Formula	Symmetry	Case	Method	Result
cubic AuNSc3Zn2	Fd-3m, no. 227	-	DFT (r2SCAN)	heat of formation -0.99 eV/atom
Sc2FeCo5B2	P4/mbm	-	DFT (r2SCAN)	heat of formation -0.41 eV/atom
cubic O7Ru2Tl2	Fd-3m, no. 227	(100)-oriented surface	DFT (r2SCAN)	specific surface energy 1.21 J/m2
rhombohedral Re3VZr2	R-3m, no. 166	-	DFT (r2SCAN)	total magnetic moment per atom 0.00 μB per atom
orthorhombic BaPd3Si	Imma, no. 74	-	DFT (r2SCAN)	heat of formation -0.71 eV/atom
orthorhombic CeHfNO2	Pna21, no. 33	-	DFT (r2SCAN)	volume 13.7 Å³ per atom
Ca3Cd2O5	Immm	-	G0W0 with the Bethe-Salpeter equation (from r2SCAN)	lowest G₀W₀-BSE excitation energy at Q = 0 3.82 eV; calculated excitonic binding energy entering the optical bandgap 0.32 eV
Zr3Si2	P4/mbm	-	DFT (r2SCAN)	elastic shear modulus 95 GPa; Young's modulus 231 GPa
monoclinic Ag2GeMg7Te10	P2, no. 3	-	r2SCAN+rVV10	volume 32.8 Å³ per atom
tetragonal Ga6La	I4/mmm, no. 139	(116)-oriented surface	DFT (r2SCAN)	work function Φ 4.05 eV
orthorhombic Mo2O8RhSc	Immm, no. 71	(010)-oriented surface, on: cation	r2SCAN+U	cation-site CO adsorption energy -1.86 eV; cation-site H2O adsorption energy -1.11 eV; CO adsorption energy minus H2O adsorption energy on a metal/metalloid cation -0.75 eV
cubic Ge20Si3	Pm-3n, no. 223	-	the study of doping limits (r2SCAN, against HSE06's band edges)	E_F − E_V at the p-type doping limit -0.56 eV; E_C − E_F at the n-type doping limit -0.34 eV; larger of the doping-limit offsets E_C − E_lim(n) and E_lim(p) − E_V -0.34 eV